Formula	Case	Method	Remark	Average ICOHP of the H-Nb bonds for added H coordinated to 3 Nb [eV]	Average covalent bond order ICOBI between H and Nb for newly added H bonded to 3 Nb
H adsorbed on clean Nb(110), coverage 3.3 nm⁻²	0.92 nm² cell	r2SCAN+rVV10	from a provisional projection	-1.65	0.25